Calculated properties

Task: estimate the r2SCAN meta-GGA result for La2MnC4 in Ibam, No. 72.
Answer: states at the Fermi level 0.39 per eV per atom

Q: What does r²SCAN+rVV10 give for K4Ge(P2S6)2 in C2/c, No. 15?
A: The hole mass (at 2° from [10−1]) is 1.9 m_e, the hole mass (at 27° from the normal to the bc plane) is 4.3 m_e and the hole mass (along b) is 7.3 m_e.